Computed values

aminated (001) facet of monoclinic HfO2 with bridge sites occupied by NH2 at 3.8 groups/nm² and OH at 3.8 groups/nm², Mo(CO)6 adsorbed, lateral cell area: 1.06 nm² by ωB97M-V//r²SCAN+rVV10 (remark: not checked against measurements; the slab has a lower form) => molecular adsorption energy (negative if bound) -0.70 eV
bare (100) face of TiN, tris(methylcyclopentadienyl)yttrium adsorbed on a full inhibitor layer of butanethiol (bound by BuSH → C4H9S* + ½ H2; 5.6 per nm²), lateral cell area: 1.78 nm² by r²SCAN+rVV10 (remark: not checked against measurements; its electronic state is in doubt; the reference layer relaxed to a lower form) => molecular adsorption energy (negative if bound) -0.58 eV